bare (0001) face of ruthenium, tricarbonyl(trimethylenemethane)ruthenium adsorbed on a full inhibitor layer of diethyl disulfide (bound by Et2S2 → 2 C2H5S*; 2.5 per nm²), 1.57 nm² slab cell, gas phase at 10 Pa
functional: transition-state theory on r²SCAN+rVV10
remark: not checked against measurements; with estimated vibrations
log10 of the equilibrium fractional coverage by the intact molecule, ignoring reactions (250 °C): -10.5